{"formula": "Pt₂NiCu₉", "sg": "P-3m1", "case": "(0001) surface plane, thickness t = 18.8 Å", "xc": "r²SCAN", "mean nearest-neighbour distance [Å]": 2.533, "distance between the top and bottom atomic planes of the slab [Å]": 16.74, "minimum nearest-neighbour distance [Å]": 2.516}
{"formula": "Zr4CSb2As", "sg": "P-3m1", "xc": "HSE06", "remark": "doubtful: it includes the strain energy of another functional's geometry", "E_f [eV/atom]": -1.0}
{"formula": "Fe₃Co₃Ni", "sg": "R3m", "case": "(11-20) surface plane, thickness t = 6.2 Å", "xc": "SevenNet-l3i5 (machine-learned potential)", "γ_surf [J/m2]": 2.2}
{"formula": "LaTaN₂O", "sg": "Pmc2₁", "case": "neutral native oxygen interstitial (Oᵢ), pure-element reservoirs, 40-atom supercell", "xc": "LDA", "remark": "doubtful: it includes the strain energy of another functional's geometry", "formation enthalpy [eV]": -1.2}
{"formula": "Pb₆S₂SeTe₃", "sg": "C2/m", "case": "(010) surface plane, thickness t = 13.2 Å", "xc": "GGA-PBEsol", "IP [eV]": 4.7}
{"formula": "MnNiSe₂S₂", "sg": "Cm", "xc": "PET-OMat-S (machine-learned potential)", "remark": "doubtful: it includes the strain energy of another functional's geometry", "mixing enthalpy with respect to C2/m MnNiS₄ and C2/m MnNiSe₄ [meV atom⁻¹]": 0.725}
{"formula": "NbAu₂", "sg": "P6/mmm", "case": "bismuth substitutional on niobium (Bi_Nb), 1 in every 9 substituted", "xc": "HSE06", "N(E) within ~0.4 eV of E_F [states/eV per atom]": 0.370}
{"formula": "MgLaCuP₂", "sg": "P3m1", "xc": "PBE0", "computed bandgap energy [eV]": 1.7}
{"formula": "Cu₈P", "sg": "I4/mmm", "xc": "GGA-PBEsol", "N(E) within ~0.2 eV of E_F [states/eV per atom]": 0.323}
{"formula": "La₃Au₄Sn₂", "sg": "C2/m", "case": "(010) surface plane, thickness t = 9.4 Å", "xc": "HSE06", "computed bandgap energy [eV]": 0.0}
{"formula": "Cu₂ZrS₃", "case": "isolated sheet", "xc": "HSE06", "E_vac − E_CBM [eV]": 4.4}
{"formula": "ordered SnGe₁.₅Si₀.₅C", "sg": "Pm", "xc": "HSE06", "remark": "doubtful: it includes the strain energy of another functional's geometry", "E_f [eV/atom]": 0.6}
{"formula": "TaNb2Co9", "sg": "R-3m", "case": "(0001) surface, 18.5 Å film", "xc": "LDA", "N(E) within ~0.2 eV of E_F [states/eV per atom]": 1.061, "spin polarization ratio near the Fermi energy [%]": -16.33, "highest spin magnetic moment among all atomic sites [μ_B]": 0.924}
{"formula": "Nb₂Mn₃Si", "sg": "P6₃/mmc", "xc": "PET-OMat-S (machine-learned potential)", "C44 [GPa]": 86.16, "maximum zone-centre vibrational frequency of the computational cell [cm⁻¹]": 414.8, "VRH Poisson's ratio": 0.288, "v_L (polycrystal) [km s⁻¹]": 6.101, "polycrystalline transverse sound velocity [km s⁻¹]": 3.326, "θ_D^el [K]": 465.1}
{"formula": "ZrNb₂WN₄", "sg": "P3m1", "xc": "optPBE-vdW", "N(E) within ~0.2 eV of E_F [states/eV per atom]": 0.410}
{"formula": "FrLiZnPo₂", "sg": "I-4m2", "case": "(100) surface plane, thickness t = 9.1 Å", "xc": "r²SCAN", "E_vac − E_CBM [eV]": 3.1}
{"formula": "TlCuSe", "sg": "P4/nmm", "case": "neutral selenium vacancy (V_Se), pure-element reservoirs, 24-atom supercell", "xc": "r2SCAN+rVV10", "formation enthalpy [eV]": 2.0}
{"formula": "Mn₄Co₃", "sg": "R-3", "case": "cadmium substitutional on manganese (Cd_Mn) (next to 6 Co and 2 Mn), 1 in every 16 substituted", "xc": "PBEsol+DMFT", "largest screened d-shell local moment in the paramagnetic phase [μ_B]": 3.338, "largest instantaneous d-electron local moment [μ_B]": 3.546}
{"formula": "Mg2Sc2Co", "sg": "I4/mmm", "xc": "PET-OMat-S (machine-learned potential)", "C44 [GPa]": 43.00, "VRH Poisson's ratio": 0.256, "v_L (polycrystal) [km s⁻¹]": 5.349, "polycrystalline transverse sound velocity [km s⁻¹]": 3.065, "θ_D^el [K]": 372.3}
{"formula": "RhBi4", "sg": "P4/nbm", "case": "(110) surface, 6.6 Å film", "xc": "GGA-PBEsol", "γ_surf [J/m2]": 0.6}
{"formula": "Ti₄Nb₃Pt₂", "sg": "P-3m1", "xc": "GGA-PBEsol", "N(E) within ~0.4 eV of E_F [states/eV per atom]": 0.721}
{"formula": "orthorhombic lanthanum orthoferrite", "case": "barium substitutional on lanthanum (Ba_La), 1 in every 8 substituted", "xc": "r²SCAN", "N(E) within ~0.4 eV of E_F [states/eV per atom]": 0.213, "spin polarization ratio near the Fermi energy [%]": -11.01, "net spin magnetization integrated over the cell [μ_B]": 38.38, "highest spin magnetic moment among all atomic sites [μ_B]": 3.951}
{"formula": "BaSr₂CrF₈", "sg": "P-1", "case": "neutral copper interstitial (Cuᵢ), simulation box of 36 atoms", "xc": "HISS", "computed width of the largest electronic gap close to E_F [eV]": 2.948, "computed energy gap between occupied and unoccupied states [eV]": 2.948, "net spin magnetization integrated over the cell [μ_B]": 11, "highest spin magnetic moment among all atomic sites [μ_B]": 3.293}
{"formula": "YbIr", "case": "thin film exposing the (110) face, around 12 Å in thickness", "xc": "r2SCAN+SOC", "N(E) within ~0.2 eV of E_F [states/eV per atom]": 0.628}
{"formula": "WAlO4", "sg": "C2/m", "case": "Au substituting for W, 1 in 6", "xc": "HSE06", "remark": "doubtful", "computed width of the largest electronic gap close to E_F [eV]": 1.647}
{"formula": "InGa₅AlAs₇", "sg": "Cm", "case": "selenium substitutional on arsenic (Se_As) (site 7 of 7), 1 in every 21 substituted", "xc": "PBEsol+D3(BJ)", "remark": "doubtful: it includes the strain energy of another functional's geometry", "ΔE_sub [eV]": 0.4}
{"formula": "Sc₆CuAuAl₄", "sg": "I4/mmm", "xc": "HSE06", "compression modulus [GPa]": 87}
{"formula": "Co₄SnSb₁₂", "sg": "Im-3", "xc": "optB88-vdW", "N(E) within ~0.4 eV of E_F [states/eV per atom]": 0.386}
{"formula": "Sc₂FePt", "sg": "P4/mmm", "case": "(110) surface plane, thickness t = 6.7 Å", "xc": "PBEsol+DMFT", "largest screened d-shell local moment in the paramagnetic phase [μ_B]": 1.765, "largest instantaneous d-electron local moment [μ_B]": 2.243, "mass enhancement m*/m": 2.766}
{"formula": "MgPt₂Si₂", "sg": "C2/m", "case": "neutral platinum vacancy (V_Pt), simulation box of 30 atoms", "xc": "r²SCAN", "average outward relaxation of the first-neighbor shell around the defect [Å]": 0.007, "max. displacement of host atoms [Å]": 0.495}
{"formula": "FeIr₂Pd", "sg": "R-3m", "case": "(11-20) surface plane, thickness t = 8.1 Å", "xc": "r²SCAN", "remark": "doubtful: it includes the strain energy of another functional's geometry", "γ_surf [J/m2]": 2.5}
{"formula": "Cd4Se3Te", "sg": "P-4m2", "case": "neutral Te-on-Se antisite (site 2 of 2), 32-atom cell, from the pure elements", "xc": "r2SCAN+D3(BJ)-ATM", "formation enthalpy [eV]": 0.5}